DFT results

Within LDA, the titanium molybdenum iridium oxide TiMoIrO9 (P4mm, No. 99) (remark: doubtful: it includes the strain energy of another functional's geometry) is found to have an E_form of -1.7 eV per atom.
Within TM, Ta6FeP2 (P-62m) is found to have an E_form of -0.5 eV per atom.
Within AM05, ordered ScCu2Si0.5Ge0.5C (Amm2, No. 38) (remark: doubtful: it includes the strain energy of another functional's geometry) is found to have an E_form of -0.1 eV per atom.
WMo3S7Se (P3m1) was studied in rVV10, where its E_form equals -0.9 eV per atom.
Within GGA-PBEsol, Cd4IrAuIn2 intermetallic (P-6m2, No. 187) is found to have an E_form of -0.1 eV per atom.
Within LDA, PbCd4S5 (Imm2) (remark: doubtful: it includes the strain energy of another functional's geometry) is found to have an E_form of -0.6 eV per atom.
the copper tin phosphide Cu2SnP2 (I-42d, No. 122) was studied in rSCAN (remark: doubtful: it includes the strain energy of another functional's geometry), where its E_form equals 0.0 eV per atom.
Within HSE, RhSbTe (Pmn21, No. 31) (remark: doubtful: it includes the strain energy of another functional's geometry) is found to have an E_form of -0.7 eV per atom.
Within SevenNet-l3i5 (machine-learned potential), TaMo3S5Te3 (P3m1, No. 156) (remark: doubtful: it includes the strain energy of another functional's geometry) is found to have an E_form of -0.6 eV per atom.
Cu5Li4 (I4/mmm) was studied in PET-OMat-S (machine-learned potential), where its E_form equals 0.0 eV per atom.
the silver copper chloride Ag4CuCl5 (R3m, No. 160) was studied in TPSS (remark: doubtful: it includes the strain energy of another functional's geometry), where its E_form equals -0.3 eV per atom.
Within r²SCAN, Zn2AuAl (P4/mmm) is found to have an E_form of -0.1 eV per atom.